Simulation summary

[DFT-HSE06] wurtzite GaN, platinum-for-gallium substitution, +1 charge state, spin-1, near-Cs symmetry (remark: the ground state is unsure): sum of Ga atomic spin populations = 0.07 electrons, sum of N atomic spin populations = 1.02 electrons, sum of Pt atomic spin populations = 0.91 electrons